Simulation summary

transition-state theory on ωB97M-V//r²SCAN+rVV10 gives the reaction [C6H4N3]* + Ru(EtCp)2 → EtCp* + [C6H4N3]Ru(EtCp) (Ru(EtCp)2 = bis(ethylcyclopentadienyl)ruthenium) at a full inhibitor layer of benzotriazole (bound by benzotriazole + NH2* → C6H4N3* + NH3; 3.4 per nm²), less one molecule per cell, on amorphous Si3N4 surface with 4.3 NH2 nm⁻² and 4.3 NH nm⁻² (10 Pa gas pressure, 1.16 nm² cell) (remark: not checked against measurements; from a constrained structure, not a true saddle; its edge-sharing tetrahedra may be unusually reactive; one patch of a glass that a learned potential made; the slab has a lower form; with estimated vibrations) a log10 of the rate constant of the reaction from the adsorbed state in s⁻¹ (250 °C) of -40.6.
transition-state theory on rev-vdW-DF2//r²SCAN+rVV10 predicts that the reaction RuCp2 → C10H9Ru* + H* (by C-H scission, with the H going to the surface's N; RuCp2 = bis(cyclopentadienyl)ruthenium) at a full inhibitor layer of aniline (bound by aniline → C6H6N* + ½ H2; 4.5 per nm²), less one molecule per cell, on pristine (100) surface of TiN (10 Pa gas pressure, 1.78 nm² cell) (remark: not checked against measurements; with estimated vibrations) has a log10 of the rate constant of the reaction from the adsorbed state in s⁻¹ (250 °C) of -10.0.
transition-state theory on rev-vdW-DF2//r²SCAN+rVV10 gives the reaction SiMe3(NMe2) → SiMe3* + NMe2* (SiMe3(NMe2) = (dimethylamino)trimethylsilane) on pristine Cu(111) (10 Pa gas pressure, 0.88 nm² cell) (remark: this method missed its lab check on sticking probabilities; with estimated vibrations) a log10 of the rate constant of the reaction from the adsorbed state in s⁻¹ (250 °C) of -3.6.
transition-state theory on optB88-vdW//r²SCAN+rVV10 predicts that the reaction Ru(chd)(CO)3 → C9H7O3Ru* + H* (by C-H scission; Ru(chd)(CO)3 = tricarbonyl(1,3-cyclohexadiene)ruthenium) at a full inhibitor layer of acetic acid (bound by AcOH → C2H3O2* + ½ H2; 7.6 per nm²) on pristine Ru(0001) (10 Pa gas pressure, 1.57 nm² cell) (remark: not checked against measurements; a surface atom is drawn up, over an unknown barrier; from a constrained structure, not a true saddle; the inhibitors move aside, over an unknown barrier; with estimated vibrations) has a log10 of the rate constant of the reaction from the adsorbed state in s⁻¹ (250 °C) of -43.4.